With r²SCAN on HSE06 geometries, we obtain for Ga on Mg's site next to N on O's site in MgO (Fm-3m) (charge -1, spin 1/2, about C4v symmetry, nucleus: Mg with 6 O at 2.02 to 2.11 Å, 4.24 Å from the atom with the most spin, mean of 4 alike) (remark: this charge is never the stable one) a quadrupole coupling eQVzz/h of ²⁵Mg of -4.23 MHz and a net spin on the atom (in its Voronoi cell) of 0.008 electrons. With DFT-HSE06, we obtain for Mg substituting for Si paired with Al substituting for Si in beta-Si3N4 (charge 0, spin 1/2, about C1 symmetry, nucleus: Mg with 4 N at 1.91 to 2.05 Å, part of the defect, 2.05 Å from the atom with the most spin) a quadrupole coupling eQVzz/h of ²⁵Mg of -17.6 MHz, a field-gradient asymmetry η of 0.49, a net spin on the atom (in its Voronoi cell) of -0.003 electrons, a net s spin on the atom (in its PAW sphere) of -0.001 electrons and a net p spin on the atom (in its PAW sphere) of -0.002 electrons.